Simulation summary

Calculations on an In atom (bonded to 5 O; to 6 O without the defect; 2.59 Å from the defect) at an O vacancy (charge 0; the missing O was bonded to 2 In, 1 Ga and 1 Zn; nearest metals Zn at 1.7 Å, Ga at 2.0 Å, In at 2.4 Å, In at 2.6 Å and Ga at 3.2 Å) in amorphous In-Ga-Zn oxide (In:Ga:Zn = 4:1:1) with LAK on r2SCAN geometries (remark: such values missed their lab check, which had only other elements; a learned potential made the glass; the sign means little, as η is near 1) yield a quadrupole coupling constant C_Q of ¹¹⁵In of 247 MHz.
With r2SCAN with semicore states, we obtain for an In atom (bonded to 5 O at 2.05 to 2.16 Å) in am-In$_2$O$_3$ (non-defective cell, melt-quench realization 6) (remark: such values missed their lab check, which had only other elements; a learned potential made the glass) a quadrupole coupling constant C_Q of ¹¹⁵In of -142 MHz.
Calculations on an In atom (bonded to 6 O; 3.72 Å from the defect) at an O vacancy (charge 0; the missing O was bonded to 2 In and 2 Zn; nearest metals In at 1.7 Å, In at 2.0 Å, Zn at 2.1 Å, Zn at 2.5 Å and In at 3.6 Å) in amorphous In-Zn oxide (In:Zn = 1:1) with LAK on r2SCAN geometries (remark: such values missed their lab check, which had only other elements; a learned potential made the glass) yield a quadrupole coupling constant C_Q of ¹¹⁵In of 161 MHz.
With DFT (r2SCAN), we obtain for an In atom (bonded to 5 O; to 4 O without the defect; 2.76 Å from the defect) at an O vacancy holding two H (charge +2; as one H on metal and a hydroxyl; the missing O was bonded to 1 In, 1 Ga and 1 Zn; nearest metals Ga at 2.0 Å, In at 2.2 Å, Zn at 2.2 Å, Ga at 3.2 Å and Ga at 3.8 Å) in a-InGaZnO (In:Ga:Zn = 1:4:1) (remark: such values missed their lab check, which had only other elements; a learned potential made the glass) a quadrupole coupling constant C_Q of ¹¹⁵In of 190 MHz and an asymmetry parameter η of the electric field gradient tensor of 0.66.
With HSE06 on r2SCAN geometries, we obtain for an In atom (with a share of the trapped electrons; neighbours O at 2.09, 2.15, 2.16 and 2.45 Å; nearest metal Ga at 2.54 Å; 2.69 Å from the defect) at an O vacancy holding one H (charge -1; as H on metal; the missing O was bonded to 3 In and 1 Ga; nearest metals Ga at 1.8 Å, In at 2.2 Å, In at 2.4 Å, In at 2.7 Å and Ga at 2.8 Å) in amorphous In-Ga oxide (In:Ga = 1:2) (remark: such values missed their lab check, which had only other elements; a learned potential made the glass; metals trap two of the electrons, and in HSE06 such forms are almost never as stable as charge +1; includes a lasting rearrangement of the glass) a quadrupole coupling constant C_Q of ¹¹⁵In of -517 MHz and an asymmetry parameter η of the electric field gradient tensor of 0.23.
With DFT (r2SCAN), we obtain for an In atom (bonded to 5 O; 3.71 Å from the defect) at an O vacancy holding two H (charge 0; as two H on metals; the missing O was bonded to 2 In and 1 Zn; nearest metals Zn at 1.8 Å, In at 1.9 Å, In at 2.4 Å, In at 3.1 Å and Zn at 3.6 Å) in In-Zn-O in the amorphous phase (In:Zn at. ratio 1:2) (remark: such values missed their lab check, which had only other elements; a learned potential made the glass) a quadrupole coupling constant C_Q of ¹¹⁵In of 147 MHz and an asymmetry parameter η of the electric field gradient tensor of 0.32.
Calculations on an In atom (bonded to 5 O; to 6 O without the defect; 2.23 Å from the defect) at an O vacancy (charge +2; the missing O was bonded to 3 In and 1 Zn; nearest metals In at 2.2 Å, In at 2.4 Å, Zn at 2.7 Å, In at 2.7 Å and Zn at 2.9 Å) in a-InGaZnO (In:Ga:Zn = 3:1:1) with HSE06 on r2SCAN geometries (remark: such values missed their lab check, which had only other elements; a learned potential made the glass) yield a quadrupole coupling constant C_Q of ¹¹⁵In of 231 MHz.
With HSE06 on r2SCAN geometries, we obtain for an In atom (bonded to 5 O; 3.40 Å from the defect) at an O vacancy (charge +2; the missing O was bonded to 3 In; nearest metals In at 2.5 Å, In at 2.6 Å, In at 2.6 Å, In at 3.4 Å and In at 3.4 Å) in In-Zn-O in the amorphous phase (In:Zn at. ratio 5:1) (remark: such values missed their lab check, which had only other elements; a learned potential made the glass) a quadrupole coupling constant C_Q of ¹¹⁵In of 257 MHz.